Computed values

According to r²SCAN+rVV10, LiIn3As2Se2 (P-4m2) has a computed Eg (direct) of 0.79 eV. According to strained cells' stresses (r²SCAN+rVV10), CsSnSb (P6_3mc, #186) (temperature: 600, bands: hse06, carriers: holes, doping: 19) has a longitudinal elastic modulus (AMSET input) of 44 GPa. At the perturbation theory (r²SCAN) level, InAlP2 (I-42d, #122) (temperature: 300, bands: hse06, carriers: holes, doping: 19) shows an ε∞ (AMSET input) of 8.3. At the r2SCAN meta-GGA level, Li2Lu2CO2 (R-3m, #166) shows a mean atomic volume of 12 Å^3/atom.